Calculations on RhSn4 (I41/acd) with r²SCAN yield a heat of formation of -0.20 eV/atom.
With r2SCAN+rVV10, we obtain for La4CSb2 (I4/mmm) a heat of formation of -0.93 eV/atom.
Calculations on SrCa2MgNi (P4/mmm) with r²SCAN yield a heat of formation of 0.01 eV/atom.
Calculations on CaTi2Ir3 (P4/mmm) with r²SCAN yield a heat of formation of -0.81 eV/atom.
With r²SCAN, we obtain for Ra2SmReO6 (Fm-3m) a heat of formation of -2.81 eV/atom.
With r²SCAN, we obtain for TiPtCuGa (F-43m) a heat of formation of -0.63 eV/atom.
With r2SCAN+rVV10, we obtain for C7H5BrCl2O2 (P-1) a heat of formation of -0.25 eV/atom.
With r²SCAN, we obtain for BaCaGa2 (Pnma) a heat of formation of -0.48 eV/atom.
With r²SCAN, we obtain for Sc6Zn2CO (Fm-3m) a heat of formation of -1.06 eV/atom.
With r2SCAN+rVV10, we obtain for Fe2TaTe3 (P21/m) a heat of formation of -0.23 eV/atom.
With r2SCAN+rVV10, we obtain for Ca4ScTe5 (I4/mmm) a heat of formation of -1.76 eV/atom.
With r²SCAN, we obtain for Li2AgRuF8 (Cmmm) a heat of formation of -2.25 eV/atom.